First-principles data

An O atom (bonded to 2 In and 2 Zn; 3.01 Å from the defect) at an O vacancy (charge +2; the missing O was bonded to 2 In, 1 Ga and 1 Zn; nearest metals Zn at 1.8 Å, Ga at 2.5 Å, In at 2.6 Å, In at 2.7 Å and Zn at 3.5 Å) in a-In–Ga–Zn–O with cation ratio In:Ga:Zn = 4:2:3 was studied in r²SCAN (remark: such values missed their lab check; a learned potential made the glass; the structure isn't a minimum in HSE06), where its quadrupole coupling C_Q of ¹⁷O equals 2.36 MHz and its field-gradient asymmetry η equals 0.64.
a Pca2_1 HfO2 (100) slab in vacuum (6 cation layers) (polar axis c, 1×2 cell, bare, doped with 1 La for Hf and 1 interstitial H per 51 Å² cell, dopants in the outermost cation layer) was studied in one-shot HSE06 on r2SCAN+rVV10 orbitals and geometries (remark: the same calculation in r2SCAN+rVV10 missed its lab check; the doped film is only metastable; the doped film is only metastable with the dopants in the middle), where its segregation energy from the film's middle (negative if favorable) equals -2.697 eV per La.
Within GGA-PBEsol, the band of the O-H stretch of OH bonded to Hf and Si (one mode per cell) at the reacting site before the step Hf-O-H* + HfCl4 → Hf-O-HfCl3* + HCl (earlier: HfCl4 binds at O-H and loses Cl as HCl, then H2O replaces the grafted group's Cl with OH, releasing HCl (three times)) on α-cristobalite SiO2(101) surface with 4.9 single silanol groups per nm² (cell area 1.6 nm²) (remark: not checked against measurements; rough, from few k-points) is found to have an infrared intensity (per cell, summed over both in-plane directions) of 170 km/mol.
CFC(O)CCO(ads) → CFCO(ads) + CCO(ads) on Cu(111) was studied in rev-vdW-DF2 (remark: not checked against measurements), where its reaction energy (each species adsorbed separately) equals 0.15 eV.
an N dangling bond (backed by two Si) with S in place of the N near the interface of Si3N4 on Si(001) (z = 0.6 Å into amorphous Si3N4, with z = 0 at interface 2) was studied in r²SCAN (remark: one site in one model; shallow levels aren't counted), where its stable charge across the gap of Si equals 0.00 e.
Within r2SCAN+rVV10, the band of the antisymmetric deformation of CH3 bonded to O (mixed with the antisymmetric deformation of CH3 bonded to C; 2 modes per cell) at the reacting site after the step N-H* + Hf(MeCp)2Me(OMe) → N-Hf(MeCp)2(OMe)* + CH4 on β-Si3N4(0001) with 6.0 NH2 and 6.0 NH per nm² (1.5 nm² cell) (remark: such values missed their lab check in r2SCAN+rVV10; the product may have lower forms) is found to have a harmonic wavenumber (intensity-weighted mean) of 1485 cm-1 and a harmonic wavenumber with D in place of H of 1071 cm-1.
Within HISS, vanadium (V, which isn't a vacancy) on Si's site in 4H-SiC (P63mc) (on the quasi-cubic site of Si, net spin 1 μB at charge 0 and 2 μB at charge -1) (remark: such values missed their lab check) is found to have a vertical emission energy if radiative (electron capture at charge 0) of 1.27 eV, a vertical photoionization energy (electron release from charge -1) of 2.13 eV, a vertical emission energy if radiative (hole capture at charge -1) of 1.55 eV and a vertical photoionization energy (hole release from charge 0) of 2.42 eV.
Within PBEsol + Boltzmann transport with a constant relaxation time, PdCd (P4/mmm) (r2SCAN structure) (remark: the same calculation in r2SCAN missed its lab check on Hall coefficients for a constant mean free path; the mean Hall coefficient's sign depends on the scattering that is assumed) is found to have an ordinary weak-field Hall coefficient at 295 K (negative if electron-like) (field along a) of -0.330 ×10⁻¹⁰ m³/C, an ordinary weak-field Hall coefficient at 295 K (negative if electron-like) (field along c) of 1.04 ×10⁻¹⁰ m³/C and an ordinary weak-field Hall coefficient at 295 K (negative if electron-like) (averaged over directions) of 0.126 ×10⁻¹⁰ m³/C.